Within HSE06, the Y-N pair (Y_Al–N_i) in wurtzite AlN (P63mc, No. 186) (charge +2, spin 1/2, about C1 symmetry, nucleus: Y with 6 N at 2.11 to 3.10 Å, part of the defect, 2.35 Å from the atom with the most spin) (remark: the isotropic part lacks core polarization) is found to have a ⁸⁹Y HFC principal value (smallest in magnitude) of 2.42 MHz, a ⁸⁹Y principal hyperfine coupling constant (intermediate in magnitude) of 3.97 MHz and a ⁸⁹Y principal hyperfine coupling constant (largest in magnitude) of 4.51 MHz.
Within HSE06, the F-Hf pair (FO–HfY) in bixbyite Y2O3 (charge -2, spin 1, on the Y site with 6 O at a mean 2.28 Å, about C1 symmetry, nucleus: Y with 5 O at 2.26 to 2.34 Å and 1 F at 2.32 Å, 3.69 Å from the atom with the most spin) (remark: hardly checked against measurements for such a metal; the orbital term is left out, and may be large; the isotropic part lacks core polarization) is found to have a ⁸⁹Y HFC principal value (smallest in magnitude) of -9.75 MHz, a ⁸⁹Y principal hyperfine coupling constant (intermediate in magnitude) of -10.2 MHz and a ⁸⁹Y principal hyperfine coupling constant (largest in magnitude) of -12.4 MHz.